According to DFT-PBEsol, a neutral vacant Pt site (7-fold site) in Nb4Pt5Ge5 [C2] (28 atoms per supercell, pure elements as reference) has a ΔE_f of 2.63 eV.

According to DFT-HSE06, CoCu2Al3 [P3m1] has a DOS near E_F (about ±0.2 eV) of 0.253 states/eV per atom, a near-E_F spin polarization of -0.05 % and a maximum spin magnetic moment on a single atom of 1.720 μ_B.

According to DFT-r2SCAN, the (11-20) In3Cu2Co2Sb3 surface [P3m1] (d_slab = 4.1 Å) has a work function φ of 4.34 eV.

According to r2SCAN+rVV10, the (110) surface of Pb2Sn4S3Se3 [P2/m] (7.2 Å film) has a surface energy σ of 0.39 J/m2.

At the DFT (LDA) level, Ti2CuAl3 [P63/mmc] (remark: doubtful: it includes the strain energy of another functional's geometry) shows a formation energy from the elements of -0.40 eV atom⁻¹.

According to DFT-HSE06, an Y-on-Sc substitution (13-fold site) in Sc4HfRu [P4/mmm] (substituted fraction x = 1/16) has a DOS near E_F (about ±0.4 eV) of 0.656 states/eV per atom.

According to DFT-r2SCAN, neutral antisite Na on the Zn sublattice (site 2 of 3) in KNaZn3O4 [Cm] (27 atoms per supercell, pure elements as reference) has a ΔE_f of 1.39 eV.

At the DFT-HSE06 level, the (001) surface of TaPt4 [I4/m] (11.7 Å film) shows a calculated E_g of 0.00 eV.

According to DFT-HSE06, Re substituting for Ta in α-Ta2C [P-3m1] (1 in 18) has a ΔE_sub of 1.47 eV.

At the DFT-r2SCAN level, Hg substituting for In in Y2IrIn [P4/mmm] (1 in 8) shows a ΔE_sub of 0.12 eV.

According to HSEsol, the (11-20) CsGeSbBr6 surface [P312] (d_slab = 10.8 Å) has a calculated E_g of 3.13 eV.

According to optB88-vdW, an Ag-on-Ni substitution in Hf2TiNi4Si4 [Immm] (substituted fraction x = 1/12) has a DOS near E_F (about ±0.4 eV) of 0.446 states/eV per atom.

According to DFT-HSE06, a (001) film of Ti2Rh3 (about 8 Å thick, with Ir for the outermost Rh) has a work function φ of 4.58 eV.

At the DFT-PBEsol level, an I-on-Se substitution (site 3 of 4) in a sheet of PtSSe (substituted fraction x = 1/12) shows a ΔE_sub of 0.91 eV.

According to DFT-PBEsol, a Cu-on-Ni substitution (site 1 of 2) in Mn3Fe3Co2Ni2 [P4mm] (x_Cu = 12.5%) (remark: doubtful) has a cell parameter a of 2.433 Å, a lattice parameter c of 17.59 Å, an average distance from the dopant site to its 12 nearest neighbors of 2.482 Å and a relative change in volume per atom of 0.304 %.

According to DFT-PBEsol, an Au-on-W substitution in WAlO4 [Cmmm] (substituted fraction x = 1/4) has a ΔE_sub of 6.30 eV.

According to PET-MAD-S 1.6 (machine-learned potential), CaMgAuIn [Cmc21] has a volume of 23.3 Å3/atom.

According to DFT-PBEsol, a La-on-K substitution in MgZn2-type KAg2 (substituted fraction x = 1/12) has a DOS near E_F (about ±0.4 eV) of 0.337 states/eV per atom.

According to r2SCAN+rVV10, Mn substituting for Mo (site 2 of 2) in Mo2AlC [R3m] (1 in 14) has a DOS near E_F (about ±0.4 eV) of 0.524 states/eV per atom, a near-E_F spin polarization of -1.50 %, a net spin magnetic moment per cell of 3.554 μ_B and a maximum spin magnetic moment on a single atom of 3.054 μ_B.

At the LAK level, KHI2 [I4/mcm] shows a CBM effective mass of 0.72 m_e.

At the MACE-MPA-0 (machine-learned potential) level, a neutral O vacancy in SrMgIrO6 [P312] (27-atom cell, from the pure elements) shows a ΔE_f of 0.64 eV.

At the DFT-PBEsol level, a neutral O vacancy in AcCoOsO6 [P312] (27-atom cell) shows a DOS near E_F (about ±0.4 eV) of 0.555 states/eV per atom, a near-E_F spin polarization of 17.78 %, a net spin magnetic moment per cell of 3.783 μ_B and a maximum spin magnetic moment on a single atom of 0.939 μ_B.

At the TM level, a (010) slab of Mg3In2Ga (~14 Å slab cut parallel to {110} of the tetragonal parent structure, with Al occupying the outermost Ga sites) (remark: doubtful) shows a DOS near E_F (about ±0.2 eV) of 0.422 states/eV per atom.

At the DFT-r2SCAN level, the (101) surface of CuSn4 [P4/nbm] (6.4 Å film) shows a work function φ of 4.23 eV.

At the MACE-MPA-0 (machine-learned potential) level, Sc substituting for Y in LaYSeS [R3m] (1 in 7) shows a ΔE_sub of 0.52 eV.

At the HISS level, an Al-on-Sn substitution in Sr3In2Sn2 [Immm] (substituted fraction x = 1/10) shows a DOS near E_F (about ±0.4 eV) of 0.252 states/eV per atom.

According to DFT-HSE06, a (11-20) slab of ScCuO2 (around 10 angstroms thick, outermost scandium swapped out for aluminum) has a calculated E_g of 3.61 eV.

According to DFT-PBEsol, the (110) Y5IrZn4 surface [P4/mmm] (d_slab = 4.9 Å) has a surface energy σ of 1.20 J/m2.

At the DFT-PBEsol level, MgPt2Al [P4/mmm] (remark: without LO-TO splitting) shows a maximum zone-center phonon frequency (no LO-TO splitting) of 356 cm⁻¹.

According to MACE-MPA-0 (machine-learned potential), Ag2Te2Se [C2/m] (remark: without LO-TO splitting) has a maximum zone-center phonon frequency (no LO-TO splitting) of 160 cm⁻¹.

At the HISS level, the (11-20) surface of SrSn2Te3 [P-3m1] (4.5 Å film) shows a calculated minimum direct energy gap of 2.518 eV.

According to r2SCAN+rVV10, a nanosheet of CoSI [C2/m] (1L) has a nearest-neighbor distance averaged over all atoms of 2.333 Å, a vertical height h between the lowest and highest atoms of 3.098 Å, a cell parameter a of 3.486 Å and a unit-cell edge length b of 6.163 Å.